DD-PBE0 predicts that a water interstitial (H2O or 2 OH) in amorphous In-Ga-Zn oxide of atomic ratio In:Ga:Zn = 1:4:1 (Fermi level at E_C, referenced to water vapour) (remark: a learned potential made the glass; not checked against measurements, and a related check on crystals missed; without dispersion) has a σ(E_f) over sites next to voids, two-hydroxyl form, q = 0 of 0.37 eV and a σ(E_f) over sites next to voids, molecular form, q = 0 of 0.23 eV.